DFT results

- BaSrZr2O6 in I-42m: rigid-ion Morse (force field) (remark: doubtful: the cell and its end members may not have kept one structure) excess enthalpy over a mechanical mixture of I4/mcm BaZrO$_3$ and I4/mcm SrZrO$_3$ 8.124 meV per atom